Task: estimate the r²SCAN on r²SCAN+rVV10 geometries result for an O atom (bonded to C; one of 2 alike) of intact adsorbed CoCp(CO)2 on pristine NiAl (110) facet (surface concentration Γ = 1.08 nm⁻²).
Answer: Bader charge of O (ground state) -1.18 e, Bader charge of O (with the core hole, counting its charge) -0.77 e and adsorbate's gain of Bader electrons with the core hole (which overstates the charge transfer) 0.91

Q: What does PBEsol on rescaled r²SCAN geometries give for a freestanding NW (wire axis ∥ [110], D = 1.16 nm) of scandium trialuminide (space group Pm-3m, cubic) (36 atoms/cell, cell formula Al27Sc9) (remark: not checked against measurements)?
A: The excess energy over the bulk crystal (0 K) is 0.596 eV/atom and the excess energy per nominal surface area (0 K) is 1.64 J/m².

Task: estimate the LAK on r²SCAN geometries result for an O atom (neighbours Ga at 2.10 Å (which has 5 O), In at 2.16 Å (6 O), In at 2.17 Å (6 O), In at 2.28 Å (4 O); 3.08 Å from the defect) at an O vacancy (charge +1; the missing O was bonded to 4 In; nearest metals In at 2.1 Å, In at 2.2 Å, In at 2.6 Å, In at 2.6 Å and In at 3.7 Å) in amorphous In-Ga-Zn oxide (In:Ga:Zn = 3:1:1) (remark: not checked against measurements; a learned potential made the glass; it may ionize in a larger cell; this form is never the stable one in HSE06).
Answer: isotropic ¹⁷O hyperfine coupling -61.3 MHz, principal ¹⁷O hyperfine value (smallest in size) -53.1 MHz, principal ¹⁷O hyperfine value (middle in size) -53.3 MHz and principal ¹⁷O hyperfine value (largest in size) -77.4 MHz

Task: estimate the HSE06 ΔSCF on r²SCAN geometries result for the In self-interstitial in indium gallium zinc oxide (space group P2/m, monoclinic) (Ga and Zn ordered in rows, charge +3, on the In site with 6 O at 2.17 to 2.23 Å, atom: Zn with 4 O at 1.92 to 2.03 Å, 1 Zn at 2.36 Å and 1 In at 2.90 Å, part of the defect) (remark: such values missed their lab check, which had only other elements).
Answer: core-level Zn 2p binding-energy shift (relative to the perfect crystal) 1.62 eV

Q: What does hybrid DFT (HSE06) give for C on Al's site in alpha-Al2O3 (space group R-3c) (charge +3, spin 1, about C1 symmetry, nucleus: O with 4 Al at 1.87 to 2.06 Å, 2.44 Å from the atom with the most spin) (remark: the sign means little, as η is near 1)?
A: The quadrupole coupling eQVzz/h of ¹⁷O is -1.11 MHz and the field-gradient asymmetry η is 0.95.

Q: What does rev-vdW-DF2 give for the CH3CH* fragmentation step giving CH3* + CH* on an Mo(110) slab (remark: not checked against measurements)?
A: The reaction energy (each species adsorbed separately) is -0.81 eV.

Q: What does PBEsol + dilute-defect thermodynamics give for a Ni vacancy in nickel disilicide (space group Fm-3m, cubic) (remark: the same calculation in r2SCAN missed its lab check on diffusion in compounds; which defect holds an off-stoichiometry is unsure)?
A: The effective (Arrhenius) formation energy at 300 °C (stoichiometric crystal) is 0.86 eV, the effective (Arrhenius) formation energy at 300 °C (0.2 at.% excess Ni) is 1.45 eV and the effective (Arrhenius) formation energy at 300 °C (0.2 at.% excess Si) is 0.02 eV.

Q: What does r²SCAN + transition-state theory with a kT/h prefactor give for regular O atom near the a-Al2O3/a-InGaZn4O7 interface (6.7 Å into the amorphous InGaZn4O7 from interface 2, total charge +1, reaction: O-H → H on another O, sought towards the channel's middle) (remark: one path at one site in one model; the products have a lower arrangement; not checked against measurements)?
A: The log10 of the zero-point-corrected reverse rate per second (at 125 °C) is 7.3 and the log10 of the zero-point-corrected reverse rate per second (at 400 °C) is 9.8.

Q: What does HSE06 on r²SCAN geometries give for an O atom (bonded to 4 In; 3.39 Å from the defect) at interstitial H (charge -1; as a hydroxyl; nearest metals In at 2.6 Å, In at 2.7 Å, In at 2.7 Å, In at 2.8 Å and In at 2.9 Å) in amorphous In-Ga-Zn-O (In:Ga:Zn = 10:1:1) (remark: such values missed their lab check; a learned potential made the glass; it may ionize in a larger cell; metals trap two of the electrons, and in HSE06 such forms are almost never as stable as charge +1)?
A: The quadrupole coupling C_Q of ¹⁷O is 3.14 MHz.

Q: What does HISS give for Cu substituting for Ga, with H added, near the a-Al2O3/a-InGaZnO4 interface (1.9 Å deep in a-InGaZnO4, measured from interface 1) (remark: one site in one model; includes a wider rearrangement of the stack; its depth differs with its charge; the same calculation in HSE06 missed its lab check)?
A: The transition level above valence band of amorphous InGaZnO4 (+3/0) is 1.41 eV.

Task: estimate the transition-state theory with Eckart tunneling on CCSD(T)//ωB97X-D3(BJ) result for MoOCl3 + Si2H6 → MoH(O)Cl2 + SiH3SiH2Cl (gas-phase ligand exchange) (remark: not checked against measurements; its basis overbinds saddles with such heavy atoms, so the barrier is probably too low).
Answer: log10 of the rate constant in cm³ molecule⁻¹ s⁻¹ (100 °C, high-pressure limit) -22.9, log10 of the rate constant in cm³ molecule⁻¹ s⁻¹ (200 °C, high-pressure limit) -21.2, log10 of the rate constant in cm³ molecule⁻¹ s⁻¹ (300 °C, high-pressure limit) -20.1 and log10 of the rate constant in cm³ molecule⁻¹ s⁻¹ (400 °C, high-pressure limit) -19.3

Q: What does PBE0-D3(BJ) give for the gas-phase reaction ZrCl3(OSiH3) → ZrCl3 + OSiH3?
A: The Zr-O distance to the leaving ligand in the reactant is 1.890 Å, the total Wiberg-Mayer bond order to the leaving ligand is 1.08, the relaxed force constant of the bond that breaks is 419 N/m, the Bader charge on the leaving ligand in the reactant is -0.59 e and the electronic dissociation energy to unrelaxed fragments is 570 kJ/mol.

Task: estimate the DFT (r2SCAN) result for an O atom (bonded to 2 In and 2 Zn; 3.20 Å from the defect) at an O vacancy (charge 0; the missing O was bonded to 1 In, 1 Ga and 2 Zn; nearest metals Ga at 1.7 Å, Zn at 1.8 Å, Zn at 1.9 Å, In at 2.6 Å and Ga at 3.3 Å) in amorphous In-Ga-Zn-O (In:Ga:Zn = 3:1:2) (remark: not checked against measurements; a learned potential made the glass; with the core hole its sign may differ).
Answer: initial-state O 1s binding-energy shift (relative to its element's mean in the defect-free film) 0.23 eV and initial-state O 1s binding-energy shift (relative to the same atom without the defect) 0.14 eV

Q: What does optB88-vdW//r²SCAN+rVV10 give for the reaction O-H* + Mo(NMe2)4 → O-Mo(NMe2)3* + HNMe2 (Mo(NMe2)4 = tetrakis(dimethylamido)molybdenum) on TiN(111) surface with a full O monolayer at bulk-continuation N sites, one in three O present as O-H (surface cell area 0.93 nm²) (remark: r2SCAN+rVV10 missed its lab check on barriers; from a constrained structure, not a true saddle)?
A: The transition-state energy (relative to the separated reactants) is -1.25 eV.

Q: What does B3LYP-D4/C-PCM give for aqueous Si-N scission with H3PO4 as the etching species (Si(CH3)2(NH2)-NHSiH3 cluster for SiCN) (associative pathway, 3 additional explicit waters, etchant concentration 1 mol/L) (remark: this method missed its lab check; ωB97M-V's Si-N barriers are far below those from measured etch rates)?
A: The Gibbs energy rise at 25 °C (between the two points that set ωB97M-V's barrier) is 39.8 kJ/mol.

Task: estimate the B2GP-PLYP-D3(BJ)//ωB97X-D3(BJ) result for gaseous Rh(CO)4 (name: tetracarbonylrhodium) (remark: not checked against measurements).
Answer: vertical ionization energy 7.60 eV, adiabatic ionization energy 6.76 eV, vertical electron affinity 2.29 eV, adiabatic electron affinity 3.19 eV and anion vertical detachment energy 3.93 eV